DFT results

compound	symmetry	system	method	remark	density of states within about 0.2 eV of the Fermi level [states/eV per atom]
AlCoCu5(11-20)	R3m	3.8 Å slab	r²SCAN	doubtful	0.526